Calculated properties

Compound & Symmetry & Case & Method & Remark & Ionization potential [eV] \\
\hline
caesium hexafluorogermanate & #225 & (110) surface plane, 6.5 Å film & MS2 & - & 8.16 \\
ordered Sn$_{0.5}$Si$_{0.5}$O$_2$ & - & (100) thin film, about 9 Å thick (on the ordered crystal's own axes), with Se for the outermost O & HSE06@PBE & - & 5.51 \\
sinoite (disilicon dinitride oxide) & - & (010) surface plane, 11.1 Å film & DFT-PBE & - & 6.57 \\
InGaSe2 & R3m & sheet, 2 layers & PBEsol+D3(BJ) & doubtful & 5.28 \\
c-elemental silicon & - & (111) surface plane, 12.6 Å film, hydrogen-capped & DFT-PBE & - & 4.76 \\
Pb$_6$SSe$_5$ & #12 & (010) surface plane, 13.1 Å film & DFT-PBE & - & 4.74 \\
CdHgTe2 & P3m1 & (11-20) surface, 9.2 Å film & DFT-HSE06 & - & 5.70 \\
monoclinic zirconium(IV) oxide & - & (010) surface plane, 7.9 Å film & DFT (LDA) & - & 3.82 \\